Crystal  Space group  Case  Theory  Remark  Result
trigonal Cu2 In1 O4 Sc1  P-3m1, trigonal  calculated at 600 K  DFT (r2SCAN)  -  percentage ratio of third-order to harmonic forces under classical thermal sampling 28; percentage contribution of four-phonon processes to the scattering of heat-carrying phonons 18; coherence contribution to lattice thermal conductivity in percent 3
triclinic F8 O5 Sb6  P1, triclinic  -  r2SCAN+rVV10 and r2SCAN  signs depend on the cell's orientation  piezoelectric stress coefficient e11 -1.00 C m⁻²; piezoelectric stress coefficient e12 -0.33 C m⁻²; piezoelectric stress coefficient e13 -0.30 C m⁻²; piezoelectric stress coefficient e14 -0.15 C m⁻²; piezoelectric stress coefficient e15 -0.52 C m⁻²; piezoelectric stress coefficient e16 -0.01 C m⁻²